Computed values

Q: What does DFT-r2SCAN give for the (01-15) surface plane of Zr-Ni-Al compound Zr2NiAl3 (R-3m)?
A: The work function φ is 3.93 eV.

Q: What does DFT-r2SCAN give for the (2 1 1) surface plane of titanium molybdenum germanide Ti2MoGe2 (P4/mbm)?
A: The work function φ is 4.34 eV.

Q: What does DFT-r2SCAN give for the (1 1 0) surface plane of C15 GdRh2?
A: The work function φ is 3.89 eV.

Task: estimate the r²SCAN+rVV10 result for the (11-20) surface of YCu2Ga3 (P6/mmm).
Answer: work function φ 4.42 eV

Task: estimate the r²SCAN+rVV10 result for the (311) surface of Ti4C3 (C2/m).
Answer: work function φ 3.57 eV

Task: estimate the DFT-PBEsol result for the (1 0 2) surface plane of Fe2GeSi (P4/mmm) (spin-restricted).
Answer: work function φ 4.88 eV

Q: What does DFT-r2SCAN give for the (0 0 1) surface plane of Sr-Zn-Al compound SrZnAl (C2/m)?
A: The work function φ is 2.33 eV.

Task: estimate the vdW-DF3-opt2 result for the (0001) surface plane of SbTe (P-3m1).
Answer: work function φ 4.81 eV

Q: What does DFT-r2SCAN give for the (0 1 0) surface plane of scandium tantalum carbide Sc2TaC3 (Immm)?
A: The work function φ is 4.25 eV.

Q: What does DFT-r2SCAN give for the (1 0 2) surface plane of barium nickel phosphide BaNi2P2 (I4/mmm) (spin-restricted)?
A: The work function φ is 3.76 eV.

Task: estimate the DFT-r2SCAN result for the (21-30) surface plane of neodymium vanadium germanide NdVGe3 (P63/mmc).
Answer: work function φ 4.37 eV

Q: What does r²SCAN+rVV10 give for the (2 0 1) surface plane of Hf-Ag compound Hf2Ag (I4/mcm)?
A: The work function φ is 3.88 eV.

Q: What does DFT-r2SCAN give for the (1 1 0) surface plane of bismuth nickel oxide Bi2NiO6 (P42/mnm)?
A: The work function φ is 6.52 eV.

Task: estimate the DFT-r2SCAN result for the (011) surface of MgZr3N (Cmcm).
Answer: work function φ 3.63 eV

Task: estimate the DFT-r2SCAN result for the (01-12) surface plane of Ta-Nb-Be compound TaNb2Be9 (R-3m).
Answer: work function φ 4.10 eV

Q: What does r²SCAN+rVV10 give for the (0 0 1) surface plane of hafnium tantalum selenide HfTaSe (P4/nmm)?
A: The work function φ is 4.05 eV.

Task: estimate the DFT-r2SCAN result for the (0001) surface plane of Na-Ni-Al compound NaNi2Al (P63/mmc) (spin-restricted).
Answer: work function φ 2.09 eV

Task: estimate the DFT-r2SCAN result for the (2 0 1) surface plane of titanium germanide Ti2Ge (Pnma).
Answer: work function φ 3.79 eV

Task: estimate the DFT-r2SCAN result for the (0 1 1) surface plane of tungsten cobalt boride W2CoB2 (Immm) (spin-restricted).
Answer: work function φ 4.53 eV

Q: What does r²SCAN+rVV10 give for the (3 1 0) surface plane of neodymium bismuth telluride Nd5Bi4Te (I4/m)?
A: The work function φ is 3.57 eV.

Q: What does DFT-r2SCAN give for the (10-12) surface plane of praseodymium palladium antimonide PrPdSb (P63/mmc)?
A: The work function φ is 3.39 eV.

Q: What does DFT-r2SCAN give for the (1 0 0) surface plane of magnesium platinum silicide MgPtSi (Pnma)?
A: The work function φ is 3.34 eV.

Q: What does DFT-r2SCAN give for the (0 0 1) surface plane of La-Ru compound La2Ru (Pnma)?
A: The work function φ is 2.49 eV.

Task: estimate the DFT-r2SCAN result for the (112) surface of TaRu2 (Pnma).
Answer: work function φ 4.14 eV

Task: estimate the r²SCAN+rVV10 result for the (1 3 1) surface plane of Y6Sb5Te (C2/m).
Answer: work function φ 3.67 eV

Q: What does DFT-r2SCAN give for the (0 1 0) surface plane of La-Pd-In compound LaPd2In2 (P21/m)?
A: The work function φ is 3.69 eV.

Task: estimate the DFT-r2SCAN result for the (1 1 2) surface plane of Tb-Al compound TbAl4 (Imma).
Answer: work function φ 4.15 eV

Task: estimate the r²SCAN+rVV10 result for the (1 3 0) surface plane of Sc3PN (Cmcm).
Answer: work function φ 3.19 eV

Q: What does DFT-r2SCAN give for the (2 1 0) surface plane of Li-Mg-Pd-Sn compound LiMgPdSn (F-43m)?
A: The work function φ is 3.46 eV.

Task: estimate the DFT-r2SCAN result for the (0 1 0) surface plane of Ta-Nb compound TaNb (Cmmm).
Answer: work function φ 4.71 eV

Q: What does DFT-r2SCAN give for the (10-12) surface plane of zirconium nickel arsenide Zr2NiAs2 (P63/mmc) (spin-restricted)?
A: The work function φ is 3.75 eV.

Task: estimate the r²SCAN+rVV10 result for the (11-22) surface plane of α-thallium metal.
Answer: work function φ 3.70 eV
Experimentally, Tl (P63/mmc) has a work function of 3.8 eV (photoelectric).